Computed values

PET-MAD-S 1.6 (machine-learned potential) gives a S<sub>Se</sub> center (site 1 of 3) in trigonal ordered SbTe<sub>0.5</sub>Se<sub>0.5</sub> [P3m1, trigonal] (substituted fraction x = 1/12) (remark: doubtful: it includes the strain energy of another functional's geometry) an energy of substitution of 0.16 eV.
r²SCAN+D3(BJ) predicts that B substituting for N in ZrMoN2 [P-6m2] (1 in 18) has an energy of substitution of 1.07 eV.
DFT-PBE gives a Hf<sub>In</sub> center (site 1 of 2) in monoclinic ordered In<sub>0.4</sub>Ga<sub>0.4</sub>Al<sub>0.2</sub>P [Cm, monoclinic] (substituted fraction x = 1/6) (remark: doubtful: it includes the strain energy of another functional's geometry) an energy of substitution of -0.27 eV.
DFT-PBEsol predicts that a S<sub>C</sub> center in 211 MAX phase Zr<sub>2</sub>AlC (substituted fraction x = 1/8) has an energy of substitution of -1.02 eV.
MACE-MPA-0+D3(BJ) (machine-learned potential) gives an In<sub>W</sub> center (site 1 of 4) in trigonal ordered WS<sub>0.25</sub>Se<sub>1.75</sub> [P3m1, trigonal] (substituted fraction x = 1/12) an energy of substitution of 3.23 eV.
DFT-PBE gives As substituting for Ge in SnGe [P4/nmm] (1 in 16) (remark: doubtful) an energy of substitution of -0.12 eV.
PET-OMAD-S (machine-learned potential) gives a Si<sub>Sb</sub> center (next to 3 Al and 1 In) in monoclinic ordered In<sub>0.8</sub>Al<sub>0.2</sub>P<sub>0.6</sub>Sb<sub>0.4</sub> [Cm, monoclinic] (substituted fraction x = 1/6) an energy of substitution of 0.99 eV.
DFT (r2SCAN) gives Ga substituting for Ge (site 1 of 2) in SnGe2SeTe2 [Cm] (1 in 8) an energy of substitution of -0.16 eV.